Calculations on TiNiAl4 (I212121) with r²SCAN+rVV10 (remark: doubtful: it includes the strain energy of another functional's geometry) yield a total energy with respect to the F222-ordered phase of -66.19 meV/atom.